A Si atom (in CH3Si; bonded to C, and to 4 Mo of the surface) of reacted SiMeCl3 (split into CH3Si (on Mo) and 3 × Cl (on Mo)) on bare Mo(110) (coverage 0.89 per nm²) was studied in RPBE ΔSCF on r2SCAN+rVV10 geometries (remark: not checked against measurements; other products may be lower), where its core-level Si 2p3/2 binding-energy shift (relative to Si bonded to C and 3 Cl in gaseous SiMeCl3, after adding the adsorbate-free surface's work function) equals -5.66 eV.
Within HSE06 ΔSCF on r2SCAN+rVV10 geometries, a Si atom (bonded to 3 C and Cl) of intact adsorbed SiMe3Cl on bare (110) face of InP (coverage 0.68 × 10¹⁴ cm⁻²) (remark: not checked against measurements) is found to have a core-level Si 2p3/2 binding-energy shift (relative to Si bonded to 3 C and Cl in gaseous SiMe3Cl) of -0.29 eV.
Within PBEsol ΔSCF on r2SCAN+rVV10 geometries, a Si atom (bonded to 4 F, and to O of the surface) of intact adsorbed SiF4 on aminated m-HfO2(001) with 3.8 bridging NH2/nm² and 3.8 bridging OH/nm² (coverage 0.95 × 10¹⁴ cm⁻²) (remark: not checked against measurements; the surface is metastable, as it has a lower form) is found to have a core-level Si 2p3/2 binding-energy shift (relative to Si bonded to 4 F in gaseous SiF4) of -3.82 eV.
A Si atom (in C5H16NSi, which has no bond to the surface; bonded to 3 C and N) of reacted SiMe3(NMe2) (turned into C5H16NSi (with H from the slab, with no bond to the surface)) on GaN(0001), with OH on three in four of the top Ga atoms and H2O on the rest (coverage 0.95 per nm²) was studied in PBEsol ΔSCF on r2SCAN+rVV10 geometries (remark: not checked against measurements; the slab has an unscreened polarization field; the surface is metastable, as it has a lower form; other products may be lower), where its core-level Si 2p3/2 binding-energy shift (relative to Si bonded to N and 3 C in gaseous SiMe3(NMe2)) equals 1.04 eV.
A Si atom (in C3H9Si; bonded to 3 C, and to 3 Ta of the surface) of reacted SiHMe3 (split into C3H9Si (on Ta) and H (on Ta)) on bare Ta(110) surface (coverage 0.81 × 10¹⁴ cm⁻²) was studied in RPBE ΔSCF on r2SCAN+rVV10 geometries (remark: not checked against measurements; other products may be lower), where its core-level Si 2p3/2 binding-energy shift (relative to Si bonded to H and 3 C in gaseous SiHMe3, after adding the adsorbate-free surface's work function) equals -1.41 eV.
A Si atom (in C8H21N2Si; bonded to H and 2 N, and to O of the surface) of reacted SiH2(NHtBu)2 (split into C8H21N2Si (on Cu and O) and OH (with O from the slab, with no bond to the surface)) on bare Cu2O(111) (coverage 0.81 per nm²) was studied in PBEsol ΔSCF on r2SCAN+rVV10 geometries (remark: not checked against measurements; another termination may be more stable; the surface is metastable, as it has a lower form; includes a rearrangement of the slab; other products may be lower), where its core-level Si 2p3/2 binding-energy shift (relative to Si bonded to 2 H and 2 N in gaseous SiH2(NHtBu)2) equals 0.59 eV.
Within PBEsol ΔSCF on r2SCAN+rVV10 geometries, a Si atom (in Cl2Si; bonded to 2 Cl, and to 2 O of the surface) of the adsorbed product of the step O-H* + O-SiCl3* → (O)2SiCl2* + HCl (earlier: SiCl4 binds at O-H and loses Cl as HCl) on amorphous InGaZnO4 with 6.9 OH per nm² (coverage 0.86 per nm²) (remark: not checked against measurements; one small patch, and a learned potential made the glass; the surface is metastable, as it has a lower form; the product may have lower forms) is found to have a core-level Si 2p3/2 binding-energy shift (relative to Si bonded to 4 Cl in gaseous SiCl4) of -2.81 eV.
A Si atom (bonded to 3 C and N) of intact adsorbed SiMe3(NMe2) on clean β-Ga2O3(010) slab (coverage 0.73 × 10¹⁴ cm⁻²) was studied in HSE06 ΔSCF on r2SCAN+rVV10 geometries (remark: not checked against measurements; the surface is metastable, as it has a lower form), where its core-level Si 2p3/2 binding-energy shift (relative to Si bonded to N and 3 C in gaseous SiMe3(NMe2)) equals 1.08 eV.
A Si atom (in a molecule with no bond to the surface; bonded to N and 3 C) of intact adsorbed SiMe3(NMe2) on amorphous Si3N4 with NH2 and NH surface densities of 4.3 and 4.3 nm⁻², respectively (coverage 0.86 × 10¹⁴ cm⁻²) was studied in PBEsol ΔSCF on r2SCAN+rVV10 geometries (remark: not checked against measurements; one small patch, and a learned potential made the glass; the surface is metastable, as it has a lower form), where its core-level Si 2p3/2 binding-energy shift (relative to Si bonded to N and 3 C in gaseous SiMe3(NMe2)) equals -0.64 eV.
Within r2SCAN ΔSCF on r2SCAN+rVV10 geometries, a Si atom (bonded to 2 N and 2 C) of intact adsorbed SiMe2(NMe2)2 on fluorinated wurtzite ZnO(10-10) slab, 11.9 F per nm² (coverage 0.75 × 10¹⁴ cm⁻²) (remark: not checked against measurements; the surface is metastable, as it has a lower form; a bond of the surface opens) is found to have a core-level Si 2p3/2 binding-energy shift (relative to Si bonded to 2 N and 2 C in gaseous SiMe2(NMe2)2) of 1.76 eV, an initial-state part of the Si 2p3/2 shift (relative to Si bonded to 2 N and 2 C in gaseous SiMe2(NMe2)2) of 2.62 eV and a final-state (screening) part of the Si 2p3/2 shift (relative to Si bonded to 2 N and 2 C in gaseous SiMe2(NMe2)2) of -0.86 eV.
A Si atom (bonded to 2 F, and to 2 Si of the surface) of intact adsorbed SiF2 on bare TiSi2 (001) substrate (C54 phase) (coverage 0.64 × 10¹⁴ cm⁻²) was studied in PBEsol ΔSCF on r2SCAN+rVV10 geometries (remark: not checked against measurements; the thin slab distorts; the surface is metastable, as it has a lower form; a bond of the surface opens), where its core-level Si 2p3/2 binding-energy shift (relative to Si bonded to 2 F in gaseous SiF2, after adding the adsorbate-free surface's work function) equals -5.58 eV.
Within HSE06 ΔSCF on r2SCAN+rVV10 geometries, a Si atom (in a molecule with no bond to the surface; bonded to 3 O and C) of intact adsorbed SiPh(OMe)3 on α-cristobalite SiO2(101) with 2.4 OSiMe3 and 2.4 OH per nm² (coverage 0.61 per nm²) (remark: not checked against measurements; one of several forms of this termination) is found to have a core-level Si 2p3/2 binding-energy shift (relative to Si bonded to 3 O and C in gaseous SiPh(OMe)3) of -0.14 eV.
Within r2SCAN ΔSCF on r2SCAN+rVV10 geometries, a Si atom (in C5H16NSi, which has no bond to the surface; bonded to 3 C and N) of reacted SiMe3(NMe2) (turned into C5H16NSi (with H from the slab, with no bond to the surface)) on amorphous Ta2O5 with 4.7 OH per nm² (coverage 0.79 per nm²) (remark: not checked against measurements; one small patch, and a learned potential made the glass; the surface is metastable, as it has a lower form; other products may be lower) is found to have a core-level Si 2p3/2 binding-energy shift (relative to Si bonded to N and 3 C in gaseous SiMe3(NMe2)) of 0.62 eV, an initial-state part of the Si 2p3/2 shift (relative to Si bonded to N and 3 C in gaseous SiMe3(NMe2)) of 1.51 eV and a final-state (screening) part of the Si 2p3/2 shift (relative to Si bonded to N and 3 C in gaseous SiMe3(NMe2)) of -0.89 eV.
A Si atom (bonded to 2 N and 2 C) of intact adsorbed SiMe2(NMe2)2 on bare Cu(100) (coverage 0.99 per nm²) was studied in RPBE ΔSCF on r2SCAN+rVV10 geometries (remark: not checked against measurements; the hole is probably overscreened in this small cell), where its core-level Si 2p3/2 binding-energy shift (relative to Si bonded to 2 N and 2 C in gaseous SiMe2(NMe2)2, after adding the adsorbate-free surface's work function) equals 0.47 eV.
A Si atom (in C4H12NSi; bonded to 2 H and N, and to Si of the surface) of reacted SiH2(NEt2)2 (split into C4H12NSi (on Si) and C4H10N (on Si)) on bare Si(100) slab with p(2×2) dimer buckling (coverage 0.42 × 10¹⁴ cm⁻²) was studied in HSE06 ΔSCF on r2SCAN+rVV10 geometries (remark: not checked against measurements; other products may be lower), where its core-level Si 2p3/2 binding-energy shift (relative to Si bonded to 2 H and 2 N in gaseous SiH2(NEt2)2) equals 0.04 eV.
A Si atom (bonded to 2 N and 2 C) of intact adsorbed SiMe2(NMe2)2 on bare anatase TiO2(101) (coverage 0.86 per nm²) was studied in r2SCAN ΔSCF on r2SCAN+rVV10 geometries (remark: not checked against measurements), where its core-level Si 2p3/2 binding-energy shift (relative to Si bonded to 2 N and 2 C in gaseous SiMe2(NMe2)2) equals 1.03 eV, its initial-state part of the Si 2p3/2 shift (relative to Si bonded to 2 N and 2 C in gaseous SiMe2(NMe2)2) equals 2.24 eV and its final-state (screening) part of the Si 2p3/2 shift (relative to Si bonded to 2 N and 2 C in gaseous SiMe2(NMe2)2) equals -1.21 eV.
Within HSE06 ΔSCF on r2SCAN+rVV10 geometries, a Si atom (in C4H13N2Si; bonded to H and 2 N, and to Ge of the surface) of the adsorbed product of the step Ge-H* + SiH(NMe2)3 → Ge-SiH(NMe2)2* + HNMe2 on dimerized Ge(100) (2×1) with a monolayer of H, one on each dimer atom (coverage 0.78 × 10¹⁴ cm⁻²) (remark: not checked against measurements; the product may have lower forms) is found to have a core-level Si 2p3/2 binding-energy shift (relative to Si bonded to H and 3 N in gaseous SiH(NMe2)3) of -1.19 eV.
Within PBEsol ΔSCF on r2SCAN+rVV10 geometries, a Si atom (in C8H20N2Si; bonded to 2 N, and to O and Ru of the surface) of reacted SiH2(NHtBu)2 (split into C8H20N2Si (on O and Ru) and 2 × H (on Ru)) on Ru(0001)-(2×2) with 0.25 ML of O in hcp sites (coverage 0.57 × 10¹⁴ cm⁻²) (remark: not checked against measurements; other products may be lower) is found to have a core-level Si 2p3/2 binding-energy shift (relative to Si bonded to 2 H and 2 N in gaseous SiH2(NHtBu)2, after adding the adsorbate-free surface's work function) of -0.40 eV.